First-principles data

LiO₆Rb₅ (Imm2); r²SCAN (remark: doubtful: the cell and its end members may not have kept one structure); energy relative to the composition-weighted average of RbO and LiO in their Immm forms 29.60 meV/atom
RbLi2O3 (Imm2); r²SCAN (remark: doubtful: the cell and its end members may not have kept one structure); energy relative to the composition-weighted average of RbO and LiO in their Immm forms 106.4 meV/atom